DFT results

## Co<sub>6</sub>WTa in P4/mmm
PET-OMat-S (machine-learned potential) results
elastic modulus C<sub>44</sub>: 169.3 GPa
Hill-averaged Poisson ratio: 0.267
polycrystalline longitudinal sound velocity: 5.665 km/s
aggregate shear-wave velocity V<sub>S</sub>: 3.194 km/s
Debye temperature Θ<sub>D</sub> from the average sound velocity: 464.5 K

## InGaSSe in P-6m2
HSEsol results
calculated band-gap energy: 1.10 eV